tetragonal WOCl3 [P4_2/mnm, tetragonal] by r2SCAN+U+rVV10 → nearest neighbours (W–O) 1.88 Å, nearest neighbours (W–Cl) 2.28 Å
orthorhombic Rh7Y2P4 [Pmn2_1, orthorhombic] by r²SCAN → nearest neighbours (Rh–P) 2.22 Å, nearest neighbours (Y–P) 2.91 Å
orthorhombic Ga2Hf [Imma, orthorhombic] by r²SCAN → nearest neighbours (Ga–Ga) 2.50 Å, nearest neighbours (Hf–Ga) 2.85 Å
triclinic MnSO4 [P-1, triclinic] by r2SCAN+U → nearest neighbours (S–O) 1.46 Å, nearest neighbours (Mn–O) 2.00 Å
Y4Ga5Si2 [P2/m] by r²SCAN → nearest neighbours (Si–Si) 2.32 Å, nearest neighbours (Ga–Si) 2.44 Å, nearest neighbours (Ga–Ga) 2.57 Å, nearest neighbours (Y–Si) 2.98 Å, nearest neighbours (Y–Ga) 3.00 Å
tetragonal ZnLa2RaS5 [I4/mcm, tetragonal] by r2SCAN+rVV10 → nearest neighbours (Zn–S) 2.30 Å, nearest neighbours (La–S) 2.83 Å, nearest neighbours (Ra–S) 3.43 Å
orthorhombic GaAg5Mg2 [Pbam, orthorhombic] by r²SCAN → nearest neighbours (Ag–Ga) 2.79 Å, nearest neighbours (Mg–Ag) 2.84 Å
orthorhombic Pd6NiTi2 [Fmmm, orthorhombic] by r²SCAN → nearest neighbours (Ti–Pd) 2.52 Å, nearest neighbours (Ti–Ni) 2.63 Å
Mg3PdPt12 [P4/mmm] by r²SCAN → nearest neighbours (Mg–Pt) 2.77 Å, nearest neighbours (Pd–Pt) 2.77 Å, nearest neighbours (Pt–Pt) 2.77 Å
cubic Ti4Mn3LaO12 [Im-3, cubic] by r2SCAN+U → nearest neighbours (Ti–O) 1.98 Å, nearest neighbours (Mn–O) 2.12 Å, nearest neighbours (La–O) 2.66 Å
Rb3Np3VS8 [R-3m] by r2SCAN+rVV10 → nearest neighbours (V–S) 2.60 Å, nearest neighbours (Np–S) 2.73 Å, nearest neighbours (Rb–S) 3.27 Å
Mg3Ti2TaN6 [C2/m] by r²SCAN → nearest neighbours (Ti–N) 2.05 Å, nearest neighbours (Ta–N) 2.10 Å, nearest neighbours (Mg–N) 2.17 Å
monoclinic Ni2CaO4 [P2/c, monoclinic] by r2SCAN+U → nearest neighbours (Ni–O) 1.86 Å, nearest neighbours (Ca–O) 2.29 Å
orthorhombic BiTlSeCl2 [Cmcm, orthorhombic] by r2SCAN+rVV10 → nearest neighbours (Bi–Cl) 2.69 Å, nearest neighbours (Bi–Se) 2.93 Å, nearest neighbours (Tl–Cl) 3.17 Å
orthorhombic WBaO4 [Cmcm, orthorhombic] by r²SCAN → nearest neighbours (W–O) 1.80 Å, nearest neighbours (Ba–O) 2.66 Å
trigonal SnPt2S3 [P-3m1, trigonal] by r²SCAN → nearest neighbours (Pt–S) 2.37 Å, nearest neighbours (Pt–Sn) 2.83 Å
rhombohedral ordered Ba0.75Sr0.25Al2 [R3m, rhombohedral] by r²SCAN → nearest neighbours (Al–Al) 2.95 Å, nearest neighbours (Ba–Al) 3.48 Å, nearest neighbours (Sr–Al) 3.48 Å
monoclinic CdTl2Cs2F6 [C2/m, monoclinic] by r²SCAN → nearest neighbours (Cd–F) 2.22 Å, nearest neighbours (Tl–F) 2.53 Å, nearest neighbours (Cs–F) 2.92 Å
tetragonal NiTa4P [I422, tetragonal] by r²SCAN → nearest neighbours (Ni–P) 2.46 Å, nearest neighbours (Ta–Ni) 2.61 Å
tetragonal AuHf2ScN [P4/mmm, tetragonal] by r²SCAN → nearest neighbours (Sc–N) 2.18 Å, nearest neighbours (Hf–N) 2.19 Å, nearest neighbours (Hf–Au) 3.09 Å
MgGa2 [P6/mmm] by r²SCAN → nearest neighbours (Ga–Ga) 2.62 Å, nearest neighbours (Mg–Ga) 3.03 Å
monoclinic CdY2Cl8 [C2/m, monoclinic] by r2SCAN+rVV10 → nearest neighbours (Cd–Cl) 2.59 Å, nearest neighbours (Y–Cl) 2.63 Å
tetragonal Pd4MgLa2Si3 [P-4m2, tetragonal] by r²SCAN → nearest neighbours (Pd–Si) 2.44 Å, nearest neighbours (Mg–Pd) 2.56 Å, nearest neighbours (La–Pd) 3.28 Å
tetragonal Pt5MgSc4 [P4/mmm, tetragonal] by r²SCAN → nearest neighbours (Mg–Pt) 2.79 Å, nearest neighbours (Sc–Pt) 2.79 Å
Sc4RuZnGa2 [R-3m] by r²SCAN → nearest neighbours (Sc–Ru) 2.78 Å, nearest neighbours (Sc–Ga) 2.82 Å, nearest neighbours (Sc–Zn) 2.88 Å
triclinic C18H42N4O4 [P-1, triclinic] by r2SCAN+rVV10 → nearest neighbours (H–O) 0.98 Å, nearest neighbours (H–N) 1.01 Å, nearest neighbours (C–H) 1.09 Å, nearest neighbours (C–O) 1.27 Å
tetragonal Al2Ir2NiFeHf2 [P-4m2, tetragonal] by r²SCAN → nearest neighbours (Fe–Al) 2.66 Å, nearest neighbours (Ir–Al) 2.66 Å, nearest neighbours (Hf–Fe) 2.68 Å, nearest neighbours (Hf–Ir) 2.68 Å, nearest neighbours (Hf–Ni) 2.68 Å
tetragonal In4Cu [I4/mmm, tetragonal] by r²SCAN → nearest neighbours (Cu–In) 2.72 Å
monoclinic RePdCl6 [C2/m, monoclinic] by r2SCAN+rVV10 → nearest neighbours (Re–Cl) 2.31 Å, nearest neighbours (Pd–Cl) 2.33 Å
tetragonal Ni2NbTiSi4 [P4mm, tetragonal] by r²SCAN → nearest neighbours (Ni–Si) 2.29 Å, nearest neighbours (Si–Si) 2.52 Å, nearest neighbours (Ti–Si) 2.64 Å, nearest neighbours (Nb–Si) 2.67 Å
orthorhombic CdAg2I2Br2 [Pmn2_1, orthorhombic] by r2SCAN+rVV10 → nearest neighbours (Cd–Br) 2.63 Å, nearest neighbours (Ag–Br) 2.68 Å, nearest neighbours (Cd–I) 2.79 Å, nearest neighbours (Ag–I) 2.80 Å
monoclinic C10H15NO2S [P2_1, monoclinic] by r2SCAN+rVV10 → nearest neighbours (C–H) 1.09 Å, nearest neighbours (C–N) 1.28 Å, nearest neighbours (O–S) 1.44 Å, nearest neighbours (C–C) 1.49 Å